First-principles data

Formula & Method & Remark & Energy barrier measured from the isolated adsorbed reactants [eV] \\
\hline
MoH(ad) + H(ad) → Mo(ad) + H$_2$(ad) on Mo(111) & RPBE//rev-vdW-DF2 & a lower minimum lies just before the saddle; only an estimate, as no saddle converged; the top lies below the separated reactants or products & 0.97 \\